{"formula": "isolated Pd adatom at the A-type step (square microfacet) of Hf(0001)", "xc": "transition-state theory on RPBE with PBEsol's prefactor", "remark": "the same calculation in r2SCAN+rVV10 missed its lab check on barriers; the slab's magnetism may be an artefact; the prefactor is assumed, and may be tenfold off", "step-down rate per path via exchange with a step-edge atom at 25 °C [s⁻¹]": 2.7e-07, "step-down rate per path via exchange with a step-edge atom at 100 °C [s⁻¹]": 0.0017, "step-down rate per path via exchange with a step-edge atom at 250 °C [s⁻¹]": 38, "step-down rate per path via exchange with a step-edge atom at 400 °C [s⁻¹]": 9700}
{"formula": "hydroxylated m-HfO₂(001) with 7.6 bridging OH/nm²", "case": "band of the antisymmetric Hf-O stretch of OH bonded to two Hf (mixed with the symmetric Hf-O stretch of OH bonded to two Hf; bend of OH bonded to two Hf; 4 modes per cell), 1.1 nm² cell", "xc": "r2SCAN+rVV10", "remark": "such values missed their lab check in r2SCAN+rVV10; less sure, as it couples to atoms that were held", "harmonic wavenumber of the lowest mode in the band [cm^-1]": 480, "highest harmonic frequency in the band [cm^-1]": 524}
{"formula": "reactant-side complex (gas-phase ligand exchange, Ti(CH₃)Cl₃ + SiH₃N(CH₃)₂ → Ti(N(CH₃)₂)(CH₃)Cl₂ + SiH₃Cl)", "case": "singlet", "xc": "ωB97M-V//ωB97X-D3(BJ)", "remark": "not checked against measurements", "ΔH_298 with respect to the isolated reactants [kJ/mol]": -44.3}
{"formula": "amorphous oxide with a metal composition of In:Ga:Zn = 2:1:2", "case": "O atom (bonded to 2 In and 1 Ga; 2.62 Å from the defect) at interstitial H (charge -1; as H on metal; nearest metals In at 1.8 Å, In at 2.2 Å, Ga at 2.7 Å, Zn at 2.8 Å and Ga at 2.9 Å)", "xc": "HSE06 on r2SCAN geometries", "remark": "such values missed their lab check; a learned potential made the glass; usually not the lowest form at this charge", "NQCC C_Q for ¹⁷O [MHz]": 5.15}
{"formula": "bixbyite Y₂O₃", "case": "Bi_Y, on the Y site with 6 O neighbours at a mean 2.28 Å, net spin 0 μB at charge -2 and 1 μB at charge -3, in a metastable form at charge -3", "xc": "HSE06", "remark": "one charge is never the lowest (negative U); one charge would lose its carrier to a band; such values missed their lab check", "Franck–Condon relaxation energy in charge state -2 after a vertical transition from charge state -3 [eV]": 1.51, "Huang–Rhys factor in charge state -2, starting from the geometry of charge state -3": 59, "effective harmonic phonon energy of the q = -2 potential energy curve in the -2/-3 configuration coordinate diagram [meV]": 22, "effective harmonic phonon energy of the q = -3 potential energy curve in the -2/-3 configuration coordinate diagram [meV]": 19}
{"formula": "clean anatase-TiO₂(101) slab", "case": "surface O atom (bonded to 2 Ti, and to Si of the adsorbate; 0.2 Å above the adsorbate-free surface's top heavy atom) beside reacted SiH2I2 (split into H2ISi (on O and Ti) and I (on Ti)), coverage 0.86 per nm²", "xc": "HSE06 ΔSCF on r2SCAN+rVV10 geometries", "remark": "its lab check passed, but had no case like this; other products may be lower", "BE(O 1s) relative to E_vac of the surface prior to adsorption (single-line experimental calibration) [eV]": 536.68, "ΔEB(O 1s) relative to the substrate line [eV]": 1.04}
{"formula": "Ba- and Ta-codoped o-Hf₀.₅Zr₀.₅O₂ (Pca2₁), Ba at 3.12% and Ta at 6.25% of the cation sublattice", "case": "stress-free, one quasi-random Zr15Hf14Ta2BaO64 cell, uniform polarization reversal through the tetragonal structure", "xc": "r2SCAN+rVV10", "cell volume per cation at the saddle point [Å^3]": 34.01, "calculated band gap Eg (at the transition state) [eV]": 4.3}
{"formula": "h-BN", "case": "C_N-Hᵢ associate, at the measured lattice, charge -1, spin 1/2, about C3v symmetry, nucleus: B with 3 N at 1.48 Å and 1 H at 1.55 Å, 1.55 Å from the atom with the most spin", "xc": "PBEsol on HSE06 geometries", "remark": "this charge is never the stable one", "a_iso(¹¹B) [MHz]": 55.9, "dipolar hyperfine coupling T of ¹¹B (A∥ = a_iso + 2T) [MHz]": 18.6, "¹¹B quadrupolar coupling constant CQ [MHz]": 1.35, "atomic spin population (Voronoi partitioning) [electrons]": 0.162}
{"formula": "magnesium cadmium telluride Mg₃CdTe₄", "sg": "P4̄3m", "case": "vanadium-on-Cd substitution, an ordered alloy", "xc": "DD-RSH-CAM", "remark": "this method missed its lab check", "highest stable charge state [e]": 1, "minimum stable charge q_min [e]": 0.00}
{"formula": "MgO", "sg": "Fm-3m", "case": "N on O's site next to Na on Mg's site, charge +3, spin 1/2, about C1 symmetry, nucleus: O with 6 Mg at 1.89 to 2.22 Å, 2.98 Å from the atom with the most spin", "xc": "PBEsol on HSE06 geometries", "a_iso(¹⁷O) [MHz]": -0.75, "anisotropic part b of the ¹⁷O hyperfine interaction (A∥ = a_iso + 2b) [MHz]": -1.62, "¹⁷O quadrupolar coupling constant CQ [MHz]": 0.40, "atomic spin population (Voronoi partitioning) [electrons]": 0.009}
{"formula": "amorphous InGaO_x (In/Ga = 3/1)", "case": "O atom (bonded to 3 In; 3.54 Å from the defect) at interstitial H (charge -1; as H on metal; nearest metals In at 2.0 Å, In at 2.1 Å, In at 2.1 Å, In at 2.4 Å and In at 4.0 Å)", "xc": "r²SCAN", "remark": "such values missed their lab check; a learned potential made the glass; usually not the lowest form at this charge", "NQCC C_Q for ¹⁷O [MHz]": 4.36, "asymmetry parameter of the nuclear quadrupole interaction": 0.06}
{"formula": "α-Al₂O₃ (0001) (hydroxylated, bridging OH: 15.3 nm⁻²)", "case": "C atom (in a molecule with no bond to the surface; bonded to 2 C and Si) of intact adsorbed SiPh(OMe)3, coverage 0.73 per nm²", "xc": "HSE06 ΔSCF on r2SCAN+rVV10 geometries", "remark": "its lab check passed, but had no case like this", "BE(C 1s) relative to E_vac of the surface prior to adsorption (single-line experimental calibration) [eV]": 289.39}